Computed values

formula	symmetry	theory	imaginary part of the dielectric constant due to interband transitions at 3 eV	imaginary part of the dielectric constant due to interband transitions at 5 eV
Co2CaAs2	I4/mmm	DFT-r2SCAN	8.0	8.3